First-principles data

Crystal	Space group	Theory	Unit-cell edge length a [Å]	Length of lattice vector c [Å]	Crystal density [g/cm^3]	Average distance from each atom to its closest neighbor [Å]
ZrTiNi2Ge4	P4mm	r2SCAN	3.748	8.726	7.410	2.537